DFT results

* In4Sr2Ba3 [P-3m1, no. 164], Hf-for-Sr substitution (HfSr), 1 in 8: DFT (PBEsol) density of states N(E) averaged over approximately EF ± 0.4 eV 0.744 states/eV per atom